Within r2SCAN, lead replacing gallium (next to 8 Ga and 4 Mn) in Mn2Ga3 (No. 83) (substitution level 1/18) is found to have a substitutional energy of 1.91 eV.

Copper replacing magnesium (4-fold site) in Mg2SiO4 (No. 36) (substitution level 1/20) was studied in r2SCAN+D4, where its total spin magnetic moment of the cell equals 1 Bohr magnetons and its maximum site-projected spin moment equals 0.662 Bohr magnetons.

Within PBEsol, tin replacing niobium (next to 7 Mo and 1 Nb) in Nb9Mo7 (No. 221) (substitution level 1/18) is found to have a substitutional energy of 0.76 eV.

A neutral strontium vacancy in NaSr4B3N6 (No. 229) (cell size N_atoms = 28) was studied in EV93 (remark: doubtful: the moment doesn't fit the electron count, so bands are partly filled on this k-mesh), where its total spin magnetic moment of the cell equals 1.788 Bohr magnetons and its maximum site-projected spin moment equals 0.122 Bohr magnetons.

Na substituting for Mg (site 1 of 2) in beta-MgMoO4 (C2/m) (1 in 8) was studied in r2SCAN, where its total spin magnetic moment of the cell equals 1 Bohr magnetons and its maximum site-projected spin moment equals 0.383 Bohr magnetons.

Within HSE06, In2Ga3AlSb6 (No. 6) is found to have a computed largest Eg near the Fermi energy of 0.508 eV and a computed energy separation between the highest filled and lowest empty states of 0.508 eV.

Within vdW-DF2, sanguite (KCuCl3) (No. 14) (remark: not the ground state; doubtful: it includes the strain energy of another functional's geometry) is found to have a formation energy from the elements of -1.34 eV atom⁻¹. As measured, KCuCl3 (P21/c) has a formation enthalpy of -667 kJ/mol (single crystal, 298.15 K).

the Pb3CdS4 (100) surface (No. 44) (10.1-Å-thick slab) was studied in HSE12+SOC, where its E_vac − E_VBM equals 5.54 eV.

Nitrogen replacing oxygen (next to 2 La, 1 Lu and 1 Y) in La3Y2LuO9 (No. 156) (11.1% N substitution) was studied in TASK (remark: doubtful: differences from other cells or methods may come from unequal k-meshes, smearings or other settings), where its maximum site-projected spin moment equals 0.599 Bohr magnetons.

Pt2NiAgCu8 (No. 10) was studied in r2SCAN, where its a-axis lattice constant equals 5.202 Å, its unit-cell parameter b equals 3.697 Å and its c-axis lattice parameter equals 8.169 Å.

The (010) surface of MgCdHg3Te5 (Imm2) (6.9 Å film) was studied in AM05 (remark: doubtful: it includes the strain energy of another functional's geometry), where its surface energy γ equals 0.26 J/m².

the CaLaCuTe3 (010) surface (No. 11) (8.6-Å-thick slab) was studied in MACE-MPA-0 (machine-learned potential), where its surface energy γ equals 0.51 J/m².

Within rVV10, Hf2NbSnS8 (P2/m) (remark: without LO-TO splitting) is found to have an ω_max(Γ) of 326 1/cm.

A neutral oxygen vacancy (site 3 of 3) in Ruddlesden-Popper Sr3Mn2O7 (cell size N_atoms = 48) was studied in TPSSh (remark: not the ground state), where its computed energy separation between the highest filled and lowest empty states equals 0.000 eV, its total spin magnetic moment of the cell equals 26 Bohr magnetons and its maximum site-projected spin moment equals 3.190 Bohr magnetons.

W2Pd3Pt3 (C222) was studied in r2SCAN, where its ρ equals 17.54 g/cc, its avg. NN distance rNN equals 2.725 Å, its a-axis lattice constant equals 5.449 Å, its unit-cell parameter b equals 8.104 Å, its c-axis lattice parameter equals 5.456 Å and its mean bond length at the Pd site for 12-fold coordination equals 2.773 Å.

Within r2SCAN, the (110) surface of Mg2Rh (I4/mmm) (4.5 Å film) is found to have a surface energy γ of 1.42 J/m².

Within SCAN0, a neutral Al vacancy (site 5 of 5) in InGa2Al5N8 (P3m1) (64-atom cell) is found to have a computed energy separation between the highest filled and lowest empty states of 0.814 eV, a total spin magnetic moment of the cell of 3 Bohr magnetons and a maximum site-projected spin moment of 0.584 Bohr magnetons.

Mo substituting for Ge in GeBi2Te4 (R-3m) (1 in 4) was studied in r2SCAN+rVV10, where its total spin magnetic moment of the cell equals 3.999 Bohr magnetons and its maximum site-projected spin moment equals 2.697 Bohr magnetons.

Within HISS, the Zr2BN (001) surface (No. 63) (12.7-Å-thick slab) is found to have a mean density of states in a window of roughly ±0.2 eV centred on EF of 0.267 states/eV per atom.

the TiIr2 (010) surface (No. 65) (11.8-Å-thick slab) was studied in SCAN+rVV10, where its mean density of states in a window of roughly ±0.2 eV centred on EF equals 0.732 states/eV per atom.

the Ta4In (100) surface (No. 12) (20.3-Å-thick slab) was studied in PET-MAD-S 1.6 (machine-learned potential), where its surface energy γ equals 3.46 J/m².

Within rev-vdW-DF2, Hg2ZnS3 (C2) is found to have a computed largest Eg near the Fermi energy of 1.458 eV and a computed energy separation between the highest filled and lowest empty states of 1.458 eV.

Within PBEsol, Ga2Ge2O7 (No. 14) is found to have an electron band mass of 0.29 m0.

Within r2SCAN, Ga2Sn2Bi (No. 139) is found to have an a-axis lattice constant of 3.921 Å and a c-axis lattice parameter of 16.33 Å.